Computed values

| formula | symmetry | system | theory | result |
|---|---|---|---|---|
| Ba-Pd-Ga compound BaPd2Ga | P6_3/mmc, no. 194 | (10-10) surface, film thickness 3.8 Å | HISS | work function 2.7 eV |
| Hf5Ga3 | P63/mcm | neutral Ga interstitial, 32-atom cell, Ga-rich | r2SCAN meta-GGA | formation energy 0.2 eV |